First-principles data

3C-SiC [#216], vacancy–P complex (V_C–P_Si), 3C polytype, charge +2, spin 1/2, about C3v symmetry, nucleus: Si with 4 C at 1.87 to 1.91 Å, 3.03 Å from the atom with the most spin, mean of 3 alike by DFT-HSE06 (remark: the isotropic part lacks core polarization) -> isotropic ²⁹Si hyperfine coupling a -19.0 MHz, axial ²⁹Si hyperfine coupling b (A∥ = a + 2b) -3.23 MHz